Computed values

According to PBEsol+D3(BJ), substitutional zinc on the gallium site in Al3GaIn2N6 (P3m1) (site fraction 1/4) (remark: doubtful) has a total spin moment ms of the cell of 0.008 μB and a maximum atom-resolved spin moment of 0.001 μB.
At the DFT (PBEsol) level, the (11-20) face of GeSi2 (P-3m1) (H-capped slab of thickness 3.9 Å) shows a film thickness t between the outermost non-hydrogen atom centers of 1.937 Å and a shortest distance between non-H atoms of 2.342 Å.
According to DFT (PBEsol), the (11-20) face of CNTa2 (P3m1) (film thickness 8.1 Å) has a surface energy σ of 1.82 J m-2.
At the MS2 level, CsO2Rb (Imm2) (remark: doubtful: it includes the strain energy of another functional's geometry) shows a formation energy per atom of -1.08 eV per atom.
At the SevenNet-0 (machine-learned potential) level, Ba2CaNb4O12Pb (I4/mmm) shows a bulk elastic modulus of 169 GPa.
According to DFT (LDA), Ge substituting for As (next to 4 Ga) in InGaPAs (R3m) (1 in 8) has a calculated occupied-unoccupied gap of 0.000 eV.
According to DFT (LDA), the (010) face of AlGa2P3 (Imm2) (film thickness 5.8 Å) has an ionization potential (IP) of 5.72 eV.
At the DFT (PBEsol) level, Cd2TeSe (P-4m2) shows a Debye temperature from elastic constants of 170.3 K.
According to PBE+D3(BJ), Br4Zr (P2/c) has a crystallographic density Dx of 4.237 g/cc, a mean nearest-neighbour distance of 2.551 Å, a length of lattice vector a of 6.673 Å, a lattice constant b of 7.795 Å, a lattice parameter c of 6.528 Å and an angle β between the conventional lattice vectors a and c of 108.5 °. When Br4Zr (Pa-3) is measured, the density is 3.98 g/cm³.
According to HSE06@PBE, the (001) surface of NaMgF3 (Pnma) (5.3 Å film) has a calculated lowest direct band-gap energy E_dir of 7.848 eV.
According to DFT (r2SCAN), substitutional iron on the manganese site (site 1 of 2) in CoMn2NiP2 (P21/m) (x_Fe = 25%) has a D(E) averaged from about 0.4 eV below to about 0.4 eV above EF of 0.497 states/eV per atom, a spin polarization around the Fermi energy of -32.49 %, a total spin moment ms of the cell of 10.26 μB and a maximum atom-resolved spin moment of 2.868 μB.
At the DFT (r2SCAN) level, the (010) face of AsOTa (P21/c) (film thickness 5.6 Å) shows a mean nearest-neighbour distance of 2.106 Å, a slab thickness between the outermost nuclei of 4.296 Å and a minimum nearest-neighbour distance of 1.913 Å.
According to HSE06@PBE, the (110) face of tetragonal GeS2 (I-42d) (film thickness 9.8 Å) has a CBM depth below vacuum of 4.29 eV.
According to DFT (PBEsol), the (010) surface of Ge2N2O (Cmc21) (8.7 Å film) has an ionization potential (IP) of 6.62 eV.
According to DFT (PBEsol), Ge3HfO16Si2Sn2 (Pmm2) has a crystallographic density Dx of 6.491 g/cc, a mean nearest-neighbour distance of 1.858 Å, a length of lattice vector a of 6.341 Å, a lattice constant b of 6.442 Å, a lattice parameter c of 5.925 Å and an average distance d_avg from Ge to the 6 nearest atoms of 1.925 Å.
According to SevenNet-0 (machine-learned potential), AlGa3In2Sb6 (C222) has a cell volume per atom of 25.7 A^3/atom.